{"compound": "Ba₇Al₃O₂", "space_group": "Cmmm", "method": "HSE06", "N(E) within ~0.4 eV of EF [states/eV per atom]": 0.518}
{"compound": "SnGeGa₄Se₈", "space_group": "R3m", "method": "PBEsol", "N(E) within ~0.4 eV of EF [states/eV per atom]": 0.365}
{"compound": "Mn₂Co₃Si", "space_group": "P6₃/mmc", "method": "optB88-vdW", "N(E) within ~0.4 eV of EF [states/eV per atom]": 1.150, "degree of spin polarisation around EF [%]": -39.12, "maximum spin magnetic moment on a single atom [Bohr magnetons]": 3.277}
{"compound": "Sc₃RhCo₂", "space_group": "I4/mmm", "system": "at 3 gigapascals", "method": "PBEsol", "N(E) within ~0.4 eV of EF [states/eV per atom]": 0.473, "degree of spin polarisation around EF [%]": 4.26, "maximum spin magnetic moment on a single atom [Bohr magnetons]": 0.277}
{"compound": "Ta₂NbIr₃Ga₃", "space_group": "Amm2", "system": "Amm2-ordered, unlike-pair fraction 67%", "method": "PBEsol", "N(E) within ~0.4 eV of EF [states/eV per atom]": 0.373, "ΔE relative to the Amm2 ordered structure (0% unlike pairs) [meV per atom]": 0.108}
{"compound": "Zr₃Bi₂Sb", "space_group": "Cmcm", "system": "uniaxial strain ε = -4.5% along [010]", "method": "SOGGA", "N(E) within ~0.4 eV of EF [states/eV per atom]": 0.682}
{"compound": "Ge₅Si₁₀C", "space_group": "P3m1", "system": "under biaxial strain of +1% in the (0001) plane", "method": "rMS-RPBEl", "N(E) within ~0.4 eV of EF [states/eV per atom]": 0.054}
{"compound": "Sc₂IrNi₂Pt", "space_group": "C2/m", "method": "r²SCAN", "N(E) within ~0.4 eV of EF [states/eV per atom]": 0.839}
{"compound": "FeCo₄Pt₆Mn", "space_group": "Pmm2", "method": "vdW-DF2", "N(E) within ~0.4 eV of EF [states/eV per atom]": 1.162, "degree of spin polarisation around EF [%]": -30.03, "maximum spin magnetic moment on a single atom [Bohr magnetons]": 3.166}
{"compound": "Ni₄CuAgIn₆", "space_group": "P2/m", "system": "uniaxial strain ε = +0.8% along [100]", "method": "PBEsol", "N(E) within ~0.4 eV of EF [states/eV per atom]": 0.454, "strain energy [meV per atom]": 0.491, "uniaxial stress σ (positive in tension) [GPa]": 1.096}
{"compound": "Pt4Cu5Al3", "space_group": "P3m1", "system": "on the lattice of Ag4Cu5Al3", "method": "HISS+SOC", "N(E) within ~0.4 eV of EF [states/eV per atom]": 0.260}
{"compound": "ordered Hf₁.₅Zr₀.₅C", "space_group": "Pm", "method": "vdW-DF", "N(E) within ~0.4 eV of EF [states/eV per atom]": 0.552}